At the r²SCAN, with HSE06's ε∞ level, Na2NiTiO4 (space group P2/m) shows a highest vibration at Γ, with the longitudinal shift of 719 cm⁻¹.
At the r²SCAN+U, with HSE06's ε∞ level, LiCr(TeO<sub>3</sub>)<sub>2</sub> (space group P3, trigonal) shows a highest vibration at Γ, with the longitudinal shift of 864 cm⁻¹.
At the r²SCAN+U, with HSE06's ε∞ level, Mn2TiO6 (space group C2/m) shows a highest vibration at Γ, with the longitudinal shift of 817 cm⁻¹ and a static birefringence of 2.67.
At the r²SCAN+U, with PBEsol+U's ε∞ level, NbMn<sub>2</sub>P<sub>12</sub> (space group C2/c, monoclinic) shows a highest vibration at Γ, with the longitudinal shift of 495 cm⁻¹ and a largest principal refractive index of 4.57.
According to r²SCAN+U, with HSE06's ε∞, SrCu<sub>2</sub>O<sub>3</sub> (space group Cmmm, orthorhombic) has a highest vibration at Γ, with the longitudinal shift of 696 cm⁻¹ and a static birefringence of 0.53.
According to r²SCAN+U, with HSE06's ε∞, NpWO<sub>6</sub> (space group I4/m, tetragonal) has a highest vibration at Γ, with the longitudinal shift of 957 cm⁻¹ and a largest principal refractive index of 2.47.
At the r²SCAN+U, with HSE06's ε∞ level, CoSnTa<sub>2</sub>O<sub>8</sub> (space group P-42<sub>1</sub>m, tetragonal) shows a highest vibration at Γ, with the longitudinal shift of 893 cm⁻¹ and a static birefringence of 0.08.
At the r²SCAN+U, with HSE06's ε∞ level, Fe2TiO5 (space group C2/c) shows a highest vibration at Γ, with the longitudinal shift of 792 cm⁻¹ and a largest principal refractive index of 2.48.